Calculated properties

| compound | space group | case | theory | result |
|---|---|---|---|---|
| ordered Ti0.5Hf0.5Si | Pmm2 | on the lattice of TiTaSi2 | PBE | electronic DOS in a window of about ±0.2 eV centered on the Fermi energy 0.559 states/eV per atom; average Fermi velocity 4.037 10⁵ m/s |
| HgCa2Sb | Fm-3m | +3% biaxial strain in the (111) plane, other dimensions held | PBE | electronic DOS in a window of about ±0.2 eV centered on the Fermi energy 0.785 states/eV per atom; average Fermi velocity 5.500 10⁵ m/s |
| VSnS2Se2 | P-6m2 | - | r2SCAN+rVV10 | electronic DOS in a window of about ±0.2 eV centered on the Fermi energy 0.581 states/eV per atom |
| MoW2Si6 | C2/m | -4.5% biaxial strain in the (001) plane | PBEsol | electronic DOS in a window of about ±0.2 eV centered on the Fermi energy 0.115 states/eV per atom |
| MoNbO5 | Amm2 | +1% biaxial strain in the (010) plane | PBEsol | electronic DOS in a window of about ±0.2 eV centered on the Fermi energy 0.286 states/eV per atom; spin polarisation in the vicinity of the Fermi level 23.91 %; energy relative to the unstrained structure 3.141 meV/atom; average in-plane normal stress (+ tensile, − compressive) 3.900 GPa |
| Sc4CdPb | P-6m2 | +2% uniaxial strain along [1-100] | PBEsol | electronic DOS in a window of about ±0.2 eV centered on the Fermi energy 1.380 states/eV per atom; energy relative to the unstrained structure 1.835 meV/atom; stress along the uniaxial loading direction (positive for tension) 1.388 GPa |
| MoVTa2P4 | Pm | - | r2SCAN | electronic DOS in a window of about ±0.2 eV centered on the Fermi energy 0.359 states/eV per atom |
| black arsenic | - | +1.5% uniaxial strain along [001] | LDA (VWN) | electronic DOS in a window of about ±0.2 eV centered on the Fermi energy 0.081 states/eV per atom |
| ordered Cd0.75Hg0.25Se | R-3m | - | LDA | electronic DOS in a window of about ±0.2 eV centered on the Fermi energy 0.418 states/eV per atom |
| AlMnLa2O6 | P4/mmm | at 4 GPa | PBE | electronic DOS in a window of about ±0.2 eV centered on the Fermi energy 0.176 states/eV per atom |
| VTiO4 | Cmmm | -1% uniaxial strain along [001] | PBEsol | electronic DOS in a window of about ±0.2 eV centered on the Fermi energy 0.442 states/eV per atom; spin polarisation in the vicinity of the Fermi level 95.20 %; maximum spin magnetic moment on a single atom 0.729 Bohr magnetons; energy relative to the unstrained structure 1.256 meV/atom; stress along the uniaxial loading direction (positive for tension) -4.026 GPa |
| AlPt3 | Pm-3m | +1.6% biaxial strain in the (001) plane | r2SCAN+rVV10 | electronic DOS in a window of about ±0.2 eV centered on the Fermi energy 0.664 states/eV per atom; average Fermi velocity 3.904 10⁵ m/s |